Computed values

gallium arsenide, (110) surface, 22.0 Å film | revPBE | electron affinity χ: 3.97 eV; vs measured: electron affinity 4.07 eV (single crystal, (110) face, photoelectric threshold minus gap)